Simulation summary

Calculations on O_i in low-density a-InGaZnO4 (ρ = 5.53 g/cm³) (at a site where it rests at charge 0 as a peroxide ion, with O bonded to Ga at 1.99 Å, Zn at 2.10 Å, Zn at 2.43 Å, and O bonded to Zn at 1.98 Å, Zn at 2.01 Å, Fermi level at the conduction band minimum, against ½O2) with DD-PBE0 (remark: a learned potential made the glass; not checked against measurements, and a related check on crystals missed; one site in one model) yield a defect formation energy, q = 0 of 0.31 eV and a defect formation energy, q = -2 of -2.65 eV. Calculations on H_i in alpha-quartz silica (P3221) (in the lowest form on its migration path) with DFT-r2SCAN (remark: not checked against measurements) yield a lowest principal value of the elastic dipole tensor for q = +1, EF = E_VBM (positive = expansive) of -1.5 eV, an intermediate principal component of the defect elastic dipole in charge state +1, Fermi energy at the valence-band maximum, positive for a defect that expands the host of 0.2 eV and a highest principal component of the elastic dipole tensor, P_max (charge state +1, Fermi level at the valence band maximum, positive for expansion of the host) of 0.8 eV.